Computed values

PdAuSb4 (P4/mmm) | DFT (r2SCAN) | bulk modulus 86 GPa
Ba₂Ca₂As₂O (I4/mmm) | MACE-MPA-0 (machine-learned potential) | bulk modulus 39 GPa
InCoGaF₆ (C2) | DFT (PBEsol) | bulk modulus 40 GPa
CTi2 (P-3m1), on the lattice of CV2 | DFT (PBEsol) | bulk modulus 282 GPa
Cd₄S₂SeTe (I4̄2m) | PET-MAD-S 1.6+D3(BJ) (machine-learned potential) | bulk modulus 52 GPa
AuNi₄ (Immm) | MACE-MPA-0 (machine-learned potential) | bulk modulus 178 GPa
Ba₂CdO₃ (I4/mmm) | vdW-DF-C09 | bulk modulus 76 GPa
CaMnCl₆ (R3̄) | DFT (r2SCAN) | bulk modulus 27 GPa
PdPtSi₂ (P4mm) | DFT (PBEsol) | bulk modulus 188 GPa
L12 HfPt3 (Pm-3m) | hybrid DFT (HSE06) | bulk modulus 251 GPa
Cr8N (P42/mnm), on the lattice of V8N | PET-OMat-S (machine-learned potential) | bulk modulus 176 GPa
EuNiSnGe₂ (I4mm) | SevenNet-l3i5 (machine-learned potential) | bulk modulus 75 GPa